DFT results

According to hybrid DFT (HSE06), lanthanum platinum tin silicide (LaPtSn2Si) (I4mm) (in the unit cell of LaPtGe2Si) has a mean density of states in a window of roughly ±0.2 eV centred on E_F of 0.211 states/eV per atom.
At the DFT (LDA) level, zirconium sulfide (ZrS) (P4/nmm) shows a mean density of states in a window of roughly ±0.2 eV centred on E_F of 0.580 states/eV per atom and an average Fermi velocity of 5.899 10⁵ m/s.
According to DFT (LDA), Pt2Al3 intermetallic (P63/mmc) (P = 3 GPa) has a mean density of states in a window of roughly ±0.2 eV centred on E_F of 0.401 states/eV per atom.
According to DFT-PBEsol, indium cadmium telluride (In2CdTe2) (P21/m) has a mean density of states in a window of roughly ±0.2 eV centred on E_F of 0.328 states/eV per atom.
At the DFT (r2SCAN) level, Hf2Fe3Ni4 intermetallic (C2/m) shows a mean density of states in a window of roughly ±0.2 eV centred on E_F of 0.865 states/eV per atom, a spin polarization around the Fermi energy of -41.03 % and a largest local spin magnetic moment μ_spin of 2.302 μB.
At the DFT (r2SCAN) level, VZnCd2Sn3 intermetallic (C2/m) (remark: not the ground state) shows a mean density of states in a window of roughly ±0.2 eV centred on E_F of 0.551 states/eV per atom, a spin polarization around the Fermi energy of 25.31 % and a largest local spin magnetic moment μ_spin of 2.615 μB.
At the rMS-RPBEl level, Ir3Cu intermetallic (I4/mmm) shows a mean density of states in a window of roughly ±0.2 eV centred on E_F of 0.946 states/eV per atom and an average Fermi velocity of 4.120 10⁵ m/s.
At the DFT-PBEsol level, Hg4GeSTe4 (I4mm) (in the unit cell of Pb4GeSTe4) shows a mean density of states in a window of roughly ±0.2 eV centred on E_F of 0.530 states/eV per atom.
At the HSE06+D3(BJ) level, hafnium tantalum tin sulfide (HfTaSnS6) (Cm) shows a mean density of states in a window of roughly ±0.2 eV centred on E_F of 0.151 states/eV per atom.
At the hybrid DFT (HSE06) level, Ti5Mo4 intermetallic (P-3m1) (+1.2% (10-10) biaxial strain) shows a mean density of states in a window of roughly ±0.2 eV centred on E_F of 0.797 states/eV per atom, a strain energy of 3.236 meV per atom and an average in-plane stress (tensile positive) of 2.722 GPa.
According to BEEF-vdW, Ti2Co3Ga intermetallic (R-3m) has a mean density of states in a window of roughly ±0.2 eV centred on E_F of 0.966 states/eV per atom.
According to DFT-PBEsol, Cu3AuZn (C2/c) has a mean density of states in a window of roughly ±0.2 eV centred on E_F of 0.299 states/eV per atom.